| Crystal | Case | Functional | Remark | NQCC C_Q for ²H [MHz] | Quadrupole asymmetry parameter η |
|---|---|---|---|---|---|
| amorphous InGaZnO<sub>4</sub> with a low mass density of 4.75 g cm⁻³ | H atom (neighbours In at 1.91 Å (which has 5 O), In at 2.04 Å (5 O); nearest O at 2.49 and 2.52 Å) at an O vacancy holding two H (charge 0; as two H on metals; the missing O was bonded to 2 In and 1 Ga; nearest metals Ga at 1.7 Å, In at 2.0 Å, In at 2.4 Å, Ga at 3.3 Å and Zn at 3.8 Å) | LAK on r2SCAN geometries | such values missed their lab check, which had only other elements; a learned potential made the glass; the sign means little, as η is near 1 | 0.033 | 0.98 |